## NiC4N2H8O4 (space group C2/m)
optPBE-vdW results
net magnetic moment μ: 0.11 μ_B/atom

## Al5As3Sb2(010) slab (space group Imm2, #44), 10.4 Å film
optPBE-vdW results
remark: doubtful: it includes the strain energy of another functional's geometry
surface energy per unit area: 0.67 J/m^2